Calculated properties

We ran DFT-LDA on Mg/Si co-substituted wurtzite AlN with cation-site fractions of 8.33% Mg and 8.33% Si ((0001) film at -1% biaxial strain, one quasi-random Al40Mg4Si4N48 cell) (remark: the same calculation in r2SCAN+rVV10 missed its lab check) and found that its basal-plane high-frequency permittivity ε∞,11, 3 ∥ c is 4.46 and its ε∞,∥ is 4.71.

We ran ωB97M-V//ωB97X-D3(BJ) on the gas-phase dissociative electron attachment e⁻ + CuCp(NMe3) → CuCp⁻ + NMe3 (remark: not checked against measurements; a structure keeps a stray imaginary mode) and found that its thermodynamic threshold energy at 0 K is 0.79 eV.

When an O atom (bonded to 3 Si at 1.77 to 1.91 Å; 1.8 Å from the defect's centre; 3.1 Å into the amorphous SiO2 from the interface) at a Si dangling bond (backed by three O) (charge +1; 3.2 Å into the amorphous SiO2 from the interface) in a stack of SiO2/Si(110) (model 2) is calculated with r2SCAN ΔSCF on HSE06 geometries (remark: atoms' shifts narrowly missed their lab check; one small model of the interface), the O 1s BE shift vs. the same atom without the defect is 2.30 eV.

We ran transition-state theory on r2SCAN+rVV10 on the reaction Si2H6(g) → Si2H5* + H* (dissociative adsorption) at the two atoms of one dimer (bare Si and bare Si) on clean Si(001)-2x1, one subsurface Sn just under the site (2.36 nm² cell) (remark: this method missed its lab check on barriers) and found that its log10 of the rate coefficient in s⁻¹ for crossing the barrier out of the adsorbed state at 800 °C is 11.4 and its log10 of the rate coefficient in s⁻¹ for crossing the barrier out of the adsorbed state at 1000 °C is 11.6.

When the etch step (*O)SiF3 + HF(g) → *OH + SiF4(g) (HF breaking the last Si-O back bond) on (101) surface of α-cristobalite SiO2 with a single-silanol density of 4.9 nm⁻² (1.63 nm² cell) is calculated with r2SCAN+rVV10, the E_HOMO of the reacted slab (E_vac = 0, any gas product removed) is -8.33 eV, the bottom of the slab's unoccupied states relative to vacuum at the end of the step, with any evolved gas removed is -1.61 eV and the dipole moment change Δμz per cell (z pointing out of the surface, after minus before the step, any volatile product removed) is 0.00 e Å.

We ran LAK on r2SCAN geometries on a Ga atom (bonded to 4 O and 1 H; to 4 O without the defect; 1.73 Å from the defect) at an O vacancy holding two H (charge 0; as two H on metals; the missing O was bonded to 2 Ga and 1 Zn; nearest metals Ga at 1.8 Å, Zn at 1.9 Å, Ga at 2.2 Å, Zn at 3.2 Å and Ga at 3.2 Å) in amorphous Ga-Zn mixed oxide with a molar Ga-to-Zn ratio of 1:1 (remark: such values missed their lab check; a learned potential made the glass) and found that its ⁷¹Ga C_Q is 9.9 MHz.

When Si2H6 adsorbed on Cl-terminated Si0.5Ge0.5(100)-(2×1) (one Cl per dimer atom) (1.22 nm² cell) is calculated with transition-state theory on HSE06-D3(BJ)//r2SCAN+rVV10 (remark: not checked against measurements; a lower, reacted state exists; one random arrangement of the alloy), the log10 of the molecular desorption rate constant in s⁻¹ at 150 °C is 12.3 and the log10 of the molecular desorption rate constant in s⁻¹ at 250 °C is 12.8.

We ran r2SCAN+rVV10 on PH3/hydroxylated bixbyite Y2O3(111), bridging OH density 3.1 nm⁻² (coverage 0.52 per nm², intact) (remark: not checked against measurements) and found that its adsorption energy (negative if bound) is -0.48 eV.

When an In atom (neighbours O at 2.02, 2.09, 2.13, 2.24, 2.30 and 2.46 Å; nearest metal Ga at 2.98 Å; 3.12 Å from the defect) at interstitial H (charge 0; as H on metal; nearest metals Zn at 1.8 Å, Ga at 2.0 Å, Zn at 2.7 Å, In at 3.1 Å and Ga at 3.1 Å) in a-InGaZnO4 (cooling rate 270 K/ps) is calculated with HSE06 on r2SCAN geometries (remark: a learned potential made the glass; the structure isn't a minimum in HSE06; this method's Ga and In couplings were 30 to 70% too small in two measured radicals; the isotropic part lacks core polarization; this form is never the stable one in HSE06), the isotropic part of the ¹¹⁵In hyperfine tensor is -28.2 MHz, the A_min(¹¹⁵In) (hyperfine principal value of smallest magnitude) is -27.6 MHz, the principal ¹¹⁵In hyperfine coupling constant of intermediate magnitude is -27.9 MHz and the ¹¹⁵In A-tensor principal value (largest by absolute value) is -29.0 MHz.

We ran DD-PBE0 on HSE06 geometries on V(P) in zinc-blende GaP (charge -2, spin 1/2, about C2 symmetry, nucleus: Ga with 3 P at 2.39 to 2.58 Å and 1 Ga at 2.73 Å, 3.25 Å from the atom with the most spin, mean of 2 alike) (remark: this charge is never the stable one) and found that its Voronoi atomic spin population ρ is 0.067 electrons.

We ran PBE0-D3(BJ)//ωB97X-D3(BJ) on the process CCl2BrI(g) + e⁻ → CClBrI(g) + Cl⁺(g) + 2e⁻ and found that its thermodynamic threshold energy at 0 K is 15.74 eV.

We ran r2SCAN meta-GGA on H interstitial in amorphous In-Ga-Zn-O (In:Ga:Zn = 1:2:1) (charge -1, with H bonded to Ga at 1.63 Å, Ga at 1.77 Å, and 2.44 Å from the nearest O) (remark: a learned potential made the glass; this method's wavenumbers just missed their lab check) and found that its highest harmonic vibrational frequency of H is 1893 cm^-1 and its net Bader charge of H is -0.48 e.

We ran r2SCAN meta-GGA on Zr-terminated CrB-type ZrSi(010) with a flat, clean surface (cut with its top layer 0.67 Å above the next (Si) layer, primitive surface cell) and found that its first interlayer spacing relaxation (negative if contracted) is -65.3 %.

When a C atom (in CH3; bonded to 3 H, and to 3 W of the surface) of the adsorbed product of the step AlMe3 → AlMe2* + Me* on bare W(110) (coverage 0.88 per nm²) is calculated with r2SCAN ΔSCF on r2SCAN+rVV10 geometries (remark: its lab check passed, but had no case like this; the product may have lower forms), the C 1s BE (vs. EF, one-point calibration to experiment) is 284.51 eV.

When gaseous MoCl(OH)⁺ (cation of: chloro(hydroxo)molybdenum) is calculated with ωB97M-V//ωB97X-D3(BJ), the ground state multiplicity M is 4.

We ran r2SCAN meta-GGA on (0001) cleavage through a layer of substitutional P on Ru sites in Ru (P63/mmc, No. 194) (3.95 P per nm² or 1 per 4 primitive cells of the plane, neutral cell, cut between atomic planes 2.13 Å apart, with P in the crystal before cleaving) and found that its P Bader charge is -0.25 e, its d_min(P-Ru) is 2.489 Å and its sheet-normal dilatation is -0.05 Å.

When the unimolecular decomposition of isolated Te(NH2)⁺ to NH2 and Te⁺ is calculated with ωB97M-V//ωB97X-D3(BJ) (remark: not checked against measurements; a ground state's spin is unsure), the fragmentation energy at 0 K is 3.07 eV.

We ran HSE06 hybrid DFT on Ru on In's site in bixbyite In2O3 (Ia-3) (in its lowest form at each charge) (remark: not checked against measurements) and found that its relaxation volume ΔV_rel of the 0 charge state is -5.6 Å³.

When the gas-phase dissociative ionization e⁻ + NMe2Pr → (CH3)2NCHCH2CH3 + H⁺ + 2 e⁻ (parent molecule: N,N-dimethylpropylamine) is calculated with ωB97M-V//ωB97X-D3(BJ), the thermodynamic threshold energy at 0 K is 17.32 eV.

We ran ωB97M-V//ωB97X-D3(BJ) on the gas-phase dissociation GaH3(NCMe) → GaH3 + MeCN (NCMe: acetonitrile) (remark: not checked against measurements) and found that its bond dissociation energy (BDE) at 0 K is 0.56 eV.

We ran TASK on fully strained In0.5Ga0.5As on InP(001) (interface 2) (remark: the alloy is an ordered stand-in; not checked against measurements) and found that its conduction band offset (CBM of InP less that of In0.5Ga0.5As) is 0.49 eV.

We ran ωB97M-V/SMD//B3LYP-D4 on the reaction of water with Ge(OH)3-OSi(OH)3 (SiGe oxide cluster model) that breaks the Ge–O bond in aqueous solution (3 further explicit waters, in pure water, associative path) (remark: this method missed its lab check; in ωB97M-V/SMD it lies below a neighboring minimum, so is no barrier from that side) and found that its free energy of the Ge–O bond-forming transition state TS1 relative to the isolated reactants at 25 °C is 18.7 kJ mol⁻¹, its ΔG(separated reactants → TS2) at 25 °C with 2 H transfers in TS2 is 44.9 kJ mol⁻¹ and its TS3 free energy referenced to the free reactants (H transfer, 25 °C) is 43.4 kJ mol⁻¹.

When the reaction Si3H8(g) + H* → SiH3* + Si2H6(g) (exchange with a surface group; the molecule's Si atom gives one of its own H atoms to the leaving group, and takes the surface's) at a surface Si atom on H/Si(001)-(2×1) with ε∥ = +3.0% (2.51 nm² cell) is calculated with r2SCAN+rVV10 (remark: not checked against measurements), the activation energy from the adsorbed state is 1.88 eV, the ETS − E(separated reactants) is 1.43 eV, the Eb,rev referenced to the adsorbed products is 1.91 eV and the maximum uphill energy along the full pathway through desorption, from any state to any later one is 1.88 eV.

When H3O⁺-assisted Si–O bond cleavage by HF in the low-k organosilicate cluster model Si(CH3)2(OH)-OSi(OH)3 in aqueous solution (3 further explicit waters, etchant at 1 mol/L, its parts already together, direct path with no adduct) is calculated with PBE0-D3(BJ)/SMD//B3LYP-D4 (remark: this method missed its lab check; the change with temperature is unreliable; a lower path may exist), the common logarithm of the transition-state theory (TST) rate per bond per second with 1 molar pre-associated etchant at 80 °C is -0.6.

We ran HSE06 on r2SCAN+rVV10 geometries on wurtzite Al0.75Sc0.25N with 8.33% La on the cation sublattice ((0001) film at +2% biaxial strain, one quasi-random Al32Sc12La4N48 cell, lowest unconstrained path found for polarization reversal in 48 formula units) (remark: not checked against measurements) and found that its barrier height for polarization switching is 47.6 meV per formula unit.

We ran PBE0-D3(BJ)/SMD//B3LYP-D4 on splitting of Si(CH3)(OH)2–OH (a cluster mimicking low-k organosilica) at the Si–O bond by HF under aqueous conditions (3 further explicit waters, etchant at 1 mol/L, associative path) (remark: this method missed its lab check; in ωB97M-V/SMD it lies below a neighboring minimum, so is no barrier from that side) and found that its ΔG(separated reactants → TS2) at 25 °C with 2 H transfers in TS2 is 62.2 kJ mol⁻¹ and its G_rel of the 3rd TS (Si-O bond-breaking step, T = 25 °C, zero at isolated reactants) is 32.7 kJ mol⁻¹.

When the gas-phase ion-pair formation e⁻ + Mg(NEtMe)(OH) → Mg(NEtMe)⁺ (rearranged) + OH⁻ + e⁻ is calculated with r2SCAN-D4//ωB97X-D3(BJ) (remark: not checked against measurements), the thermodynamic threshold energy at 0 K is 9.56 eV.

We ran a mean-field microkinetic model on optB88-vdW//rev-vdW-DF2 (worse than guessing on published processes) on thermal ALD of Ir on Ir(111) from IrCl(CO)3, then O2, then H2 (doses: 10 Pa for 2 s then 100 Pa for 10 s then 100 Pa for 10 s, with 5 s purges) (remark: this model missed its lab check; the model has no sink for the precursor's carbon, so any that stays limits growth) and found that its onset temperature of the ALD window in a scan from 50 to 400 °C is 100 °C.

We ran r2SCAN on r2SCAN+rVV10 geometries on a Zr atom (bonded to 4 O) of gaseous tetraisopropoxozirconium (Zr(OiPr)4) (isolated molecule) and found that its ground-state Bader charge of Zr is 2.60 e and its QTAIM charge of Zr in the presence of the core hole, including the hole's charge is 2.64 e.

When bis(ethylcyclopentadienyl)ruthenium adsorbed on a full inhibitor layer of acetylacetone (enol) (bound by Hacac → C5H7O2* + ½ H2; 3.3 per nm²) on clean (110) facet of Mo (1.54 nm² cell) is calculated with r2SCAN+rVV10 (remark: not checked against measurements), the adsorption energy of the intact molecule, negative when bound is -0.68 eV.

When the gas-phase dissociative electron attachment e⁻ + HfCl2(NEt2) → HfCl2 + NEt2⁻ is calculated with B2GP-PLYP-D3(BJ)//ωB97X-D3(BJ) (remark: not checked against measurements; spin-contaminated), the thermodynamic threshold energy at 0 K is 3.54 eV.

We ran PBEsol on HSE06 geometries on the (O(C) + B(C)) complex in 4H-SiC (4H polytype, charge 0, spin 1/2, on the hexagonal site of C and the quasi-cubic site of C, about Cs symmetry, nucleus: Si with 4 C at 1.86 to 1.90 Å, 3.09 Å from the atom with the most spin, mean of 2 alike) and found that its Voronoi atomic spin population ρ is 0.012 electrons.